the second transition state in the aqueous cleavage of the Si-N bond of Si(NHSiH3)F2-NHSiH3 (a cluster model of silicon nitride) by water (helped by NH3), 3 further explicit waters, etchant at 1 mol/L, associative path; at this point: H transfer by B3LYP-D4/C-PCM → silicon–nitrogen separation along the bond to the leaving group 1.813 Å, magnitude of the unstable-mode frequency 975 1/cm
fourth transition state in the aqueous cleavage of the Si-N bond of SiF3-N(SiH3)2 (a cluster model of silicon nitride) by water, 6 further explicit waters, in pure water, associative path; at this point: Si-N breaks by B3LYP-D4/C-PCM → silicon–nitrogen separation along the bond to the leaving group 2.361 Å, magnitude of the unstable-mode frequency 159 1/cm